According to DFT-PBE, an atomically thin sheet of ordered Al$_{0.5}$Ga$_{0.5}$Te$_{0.5}$Se$_{0.5}$ has an average nearest-neighbour interatomic distance of 2.535 Å, a geometric thickness (center to center of the outermost atoms) of 4.948 Å, a lattice parameter a of 6.879 Å, an average distance from Al to its 4 nearest neighbors of 2.568 Å and an average distance from Ga to its 4 nearest neighbors of 2.589 Å.